Simulation summary

Q: What does HSE06 give for Sr on Ge's site in GeSi3 [P-4m2] (an ordered alloy)?
A: The distance from the Sr atom to its nearest neighbour, Si (charge +1) is 2.93 Å, the displacement of the Sr atom from the lattice site (charge +1) is 1.11 Å, the distance from the Sr atom to its nearest neighbour, Si (charge 0) is 2.96 Å, the displacement of the Sr atom from the lattice site (charge 0) is 1.09 Å, the distance from the Sr atom to its nearest neighbour, Si (charge -1) is 2.99 Å and the displacement of the Sr atom from the lattice site (charge -1) is 1.07 Å.